Task: estimate the HSE06 at r²SCAN's lattice result for Au on Si's site next to interstitial Li in diamond cubic Si in Fd-3m (charge 0, C3v symmetry) (remark: the ground state's spin is unsure).
Answer: mean distance from Li to 3 Si neighbours (for the defect's Li, 64-site cell, one k-point) 2.453 Å